{"compound": "Cs2VI2Br4", "space_group": "I4/mmm", "method": "r2SCAN+U+rVV10", "mean electron mass [electron masses]": 2.10}
{"compound": "cubic double perovskite Sr2NiWO6", "method": "r2SCAN+U", "sizes of spin moments (with spin-orbit coupling, Ni) [μB]": 1.71}
{"compound": "SrAuSn", "space_group": "C2/m", "method": "r2SCAN meta-GGA", "permittivity at 633 nm (ε1)": 4.9, "permittivity at 633 nm (ε2)": 19}
{"compound": "ErNi2P2", "space_group": "I4/mmm", "method": "r2SCAN meta-GGA", "energy of formation [eV per atom]": -1.1}
{"compound": "C13H22N2O", "space_group": "P-1", "method": "HSE06 hybrid DFT", "calculated band gap [eV]": 6.1}
{"compound": "CaIrZn11", "space_group": "C2/m", "method": "r2SCAN meta-GGA", "mean Bader basin volume (Ca) [Å³]": 13.5, "mean Bader basin volume (Ir) [Å³]": 21.5, "mean Bader basin volume (Zn) [Å³]": 15.0}
{"compound": "PdAgAu2Sn6", "space_group": "P2_1/c", "method": "r2SCAN meta-GGA", "states at Fermi level with spin-orbit coupling [per eV per atom]": 0.40}
{"compound": "NbW2Si6", "space_group": "C222", "method": "r2SCAN meta-GGA", "remark": "metallic, and in good metals electrons carry most of the heat", "electronic thermal conductivity by Wiedemann Franz at 300 K [W/(m K)]": 20, "bulk over shear modulus": 1.30, "longitudinal sound speed [km/s]": 7.23, "transverse sound speed [km/s]": 4.45, "mean sound speed [km/s]": 4.91, "Debye temperature [K]": 611, "minimum lattice thermal conductivity [W/(m K)]": 1.6}
{"compound": "BaSnAs2", "space_group": "I4/mcm", "method": "r2SCAN+rVV10", "band centre from the Fermi level (filled shells, As 4s) [eV]": -10.26, "electrons per atom (filled shells, As 4p)": 4.1, "band centre from the Fermi level (filled shells, As 4p) [eV]": -2.24}
{"compound": "LaFeZnAl2", "space_group": "P4/mmm", "method": "r2SCAN with spin–orbit coupling", "magnetic anisotropy constant [MJ/m³]": 0.18, "magnetic anisotropy energy [meV per magnetic atom]": 0.11}
{"compound": "Zr2TiC3", "space_group": "P-3m1", "method": "r2SCAN meta-GGA", "field gradient Vzz (Zr) [×10²¹ V/m²]": 0.41, "field gradient's asymmetry (Zr)": 0.00, "quadrupole coupling size (Zr) [MHz]": 1.72, "highest NQR line (Zr) [MHz]": 0.517, "field gradient Vzz (Ti) [×10²¹ V/m²]": -0.39, "field gradient's asymmetry (Ti)": 0.00}
{"compound": "K2CaCuCl5", "space_group": "Cmc2_1", "method": "r2SCAN+rVV10", "electrons per atom (filled shells, K 3p)": 6.0, "band centre from the valence band top (filled shells, K 3p) [eV]": -13.56, "electrons per atom (filled shells, Cu 3d)": 9.8, "band centre from the valence band top (filled shells, Cu 3d) [eV]": -0.80, "electrons per atom (filled shells, Cl 3p)": 5.7, "band centre from the valence band top (filled shells, Cl 3p) [eV]": -3.88}
{"compound": "Ca2Mg2Zn", "space_group": "Cmc2_1", "method": "r2SCAN meta-GGA", "permittivity at 633 nm (ε1)": -15, "permittivity at 633 nm (ε2)": 11}
{"compound": "Bi2ZnVO6", "space_group": "P4mm", "method": "r2SCAN+U", "sizes of spin moments (with spin-orbit coupling, V) [μB]": 0.70}
{"compound": "Ba6P3S", "space_group": "P21/c", "method": "r2SCAN+rVV10", "resistivity times mean free path along worst axis [×10⁻¹⁶ Ω m²]": 161, "spin polarisation of current [%]": 77}
{"compound": "Zr2Al3C4", "space_group": "P63/mmc", "method": "r2SCAN meta-GGA", "shear modulus [GPa]": 163, "Young's modulus [GPa]": 384, "Poisson ratio": 0.18, "density [g/cm³]": 4.79, "hydrostatic bulk modulus [GPa]": 200, "universal anisotropy index": 0.04, "experimental value": "Zr2Al3C4 (P63mc): shear modulus = 152 GPa (ceramic), Young's modulus = 362 GPa (ceramic), density = 4.73 g/cm³ (ceramic), bulk modulus = 195 GPa (ceramic)"}